Computed values

GGA-PBEsol gives Si₄CSn₃ [No. 25] a mean atomic volume of 21.5 Å^3/atom. r2SCAN+rVV10+SOC gives the (100) surface of LaGaAl₃ [No. 107] (thickness t = 4.3 Å) (remark: doubtful: it includes the strain energy of another functional's geometry) a γ_surf of 1.19 J/m2.